- the reaction Mo(CH2CHCH2)Cp(CO)2* → MoCp(CO)2* + CH2CHCH2* on Mo(110) precovered with 4.6 H per nm², 1.75 nm² cell: harmonic transition-state theory on r2SCAN+rVV10//rev-vdW-DF2 (remark: the same calculation in rev-vdW-DF2 missed its lab check on clean surfaces' barriers; only an estimate, as no saddle converged; may be too fast, as any rise to the separated fragments isn't counted) log10(s$_{r}$) at 300 °C, with s$_{r}$ the reactive sticking coefficient without blocking by the layer 0.0
- CH$_{3}$CH$_{2}$I* dissociation to CH$_{2}$CH$_{2}$I* + H* on CH$_{3}$/Ru(0001) with 5.9 CH$_{3}$ species/nm², 1.02 nm² cell: harmonic transition-state theory on r2SCAN+rVV10//rev-vdW-DF2 (remark: the same calculation in rev-vdW-DF2 missed its lab check on clean surfaces' barriers; any barrier to entering the layer is left out; the saddle is mainly another motion than the bond's breaking; further bonds break past the saddle) log10(s$_{r}$) at 300 °C, with s$_{r}$ the reactive sticking coefficient without blocking by the layer 0.0